Within r²SCAN+SOC, Co substituting for Si (site 2 of 2) in YSi3 (I4/mmm) (1 in 24) is found to have a mean density of states in a window of roughly ±0.4 eV centred on E_F of 0.342 states/eV per atom.